First-principles data

In experiments on B6P (rhombohedral, R-3m) at ambient pressure, the band gap is 3.4 eV (298 K, indirect). PBE predicts that B6P in R-3m (at 4.5 GPa) has a theoretical VBM–CBM gap of 2.48 eV.
PBE gives AlTlSSe in P4/mmm an enthalpy of formation of -0.24 eV per atom.
MACE-MPA-0 (machine-learned potential) predicts that HfZr4VN6 in Pm has a volume per atom of 11.6 A^3/atom.
PET-OMat-S (machine-learned potential) predicts that the tantalum chromium nitride Ta2CrN3 in P-62m (at 9 GPa) has a volume per atom of 10.5 A^3/atom.
LDA gives Zn3S2Te in P3m1 an enthalpy of formation of -0.65 eV per atom.
PBEsol predicts that YScInN3 in I4mm (+2% biaxial strain in the (100) plane) (remark: doubtful) has a hole eff. mass (directional harmonic avg.) of 0.363 m0.
r2SCAN predicts that BiSbSTe2 in R3m has a theoretical VBM–CBM gap of 0.28 eV.
PBEsol gives the hafnium zirconium oxide HfZrO4 in Pc (at 2.5 GPa) (remark: doubtful) a hole eff. mass (directional harmonic avg.) of 3.137 m0.
In the lab, unstrained GaAs0.5Sb0.5 (alloy, F-43m) shows a band gap of 0.81 eV. mBJ gives Ga2AsSb in Pmc21 (+1% uniaxial strain along [100]) a theoretical direct gap E_g,dir of 0.543 eV.
PBEsol predicts that a two-dimensional crystal of WSnS3Se has a ⟨d_NN⟩ of 2.453 Å, a thickness between the outermost atoms of 3.294 Å, a lattice parameter a of 3.256 Å, a unit-cell edge length b of 6.455 Å and an average distance from the Sn site to its 6 nearest neighbors of 2.726 Å.
PBEsol gives a sheet of CoCrCl6 a VBM depth below vacuum of 6.43 eV.
PW91 gives the thallium aluminum fluoride TlAlF4 in I4/mcm (biaxial ε_∥ = +0.75%, (110) plane) (remark: doubtful) a hole eff. mass (directional harmonic avg.) of 1.311 m0.
HSE06 predicts that the silver cerium yttrium selenide Ag2CeYSe4 in C2/m has a net magnetization of 0.12 μB per atom.
PBEsol predicts that CoPt2Ni intermetallic in Cm (under uniaxial strain of -0.5% in the [100] direction) has a lattice parameter a of 8.748 Å, a unit-cell edge length b of 2.670 Å, a cell length c of 4.514 Å, a density of 16.30 g/cm³, a ⟨d_NN⟩ of 2.568 Å and a d_min(Co–first shell) of 2.567 Å.
PBE gives Sn4S5Se3 in Cm (-1.5% (001) biaxial strain, out-of-plane dimension fixed) (remark: doubtful) a hole eff. mass (directional harmonic avg.) of 0.680 m0.
r2SCAN gives SnCO4 in C2 a hole eff. mass (directional harmonic avg.) of 4.678 m0.